## Al2AsP (R3m)
DFT (PBEsol) results
ΔH_f: -0.50 eV per atom

## BiGaSeTe2 (R3m)
PBE+D3(BJ) results
ΔH_f: -0.24 eV per atom

## Ge3Si3N8 (C2)
DFT (PBEsol) results
ΔH_f: -0.66 eV per atom

## Fe4CdB4Pb (Cmmm)
r2SCAN meta-GGA results
remark: doubtful: it includes the strain energy of another functional's geometry
ΔH_f: 0.13 eV per atom

## TaHf2S4Se2 (P-3m1)
PET-OMat-S (machine-learned potential) results
remark: doubtful: it includes the strain energy of another functional's geometry
ΔH_f: -1.26 eV per atom

## Ge4SSeTe2 (Pm)
SCAN results
remark: doubtful: it includes the strain energy of another functional's geometry
ΔH_f: -0.08 eV per atom

## Sn3As4 (P63/m)
PET-OMat-S (machine-learned potential) results
ΔH_f: 0.14 eV per atom

## AuSn8Sb (C222)
r2SCAN meta-GGA results
ΔH_f: 0.13 eV per atom